Simulation summary

Task: estimate the PBEsol result for the point defect H_i⁰ in intermetallic Pt5AlSn [P4/mmm, no. 123] (28-site supercell, all Δμ = 0 relative to the elemental phases).
Answer: formation enthalpy -0.20 eV

Task: estimate the PET-OMat-S (machine-learned potential) result for the point defect La_i⁰ in La3Pt4Ge2Si2 [Immm, no. 71] (33-site supercell, all Δμ = 0 relative to the elemental phases).
Answer: formation enthalpy 2.85 eV

Task: estimate the r2SCAN result for the point defect V_Sb⁰ (site 2 of 2) in indium gallium antimonide In3GaSb4 [C2, no. 5] (24-site supercell, all Δμ = 0 relative to the elemental phases).
Answer: formation enthalpy 0.60 eV

Q: What does WC give for the point defect V_Cu⁰ (12-fold site) in intermetallic ZrCu5 [P6/mmm, no. 191] (36-atom host supercell, Cu-rich regime) (remark: doubtful: it includes the strain energy of another functional's geometry)?
A: The formation enthalpy is 1.49 eV.

Task: estimate the HSE06 result for the point defect V_Sn⁰ in lanthanum lead tin oxide La2PbSnO6 [R3, no. 146] (40-site supercell, all Δμ = 0 relative to the elemental phases) (remark: doubtful: it includes the strain energy of another functional's geometry).
Answer: formation enthalpy 5.53 eV

Q: What does PET-OMat-S (machine-learned potential) give for a neutral Al-on-Cr antisite in Nb2Cr3Al [R-3m] (24-atom cell, from the pure elements)?
A: The formation enthalpy is -0.10 eV.

Task: estimate the SevenNet-l3i5 (machine-learned potential) result for the point defect Te_Ca⁰ in CaAg2TeSe4 [Imma, no. 74] (32-site supercell, all Δμ = 0 relative to the elemental phases).
Answer: formation enthalpy 3.48 eV

Q: What does optB88-vdW give for the point defect V_O⁰ (site 1 of 2) in La2IrRhP2O2 [P-4m2, no. 115] (32-site supercell, all Δμ = 0 relative to the elemental phases) (remark: doubtful: it includes the strain energy of another functional's geometry)?
A: The formation enthalpy is 5.72 eV.